Computed values

Formula, Space group, Method, Electrons' deformation potential [eV]
HgZn₂Te₃, "Cc, No. 9", "strained cells' levels (r2SCAN, without spin-orbit coupling)", 6.5
Cu₂Al₂SeS₃, "C2, No. 5", "strained cells' levels (r2SCAN, without spin-orbit coupling)", 4.3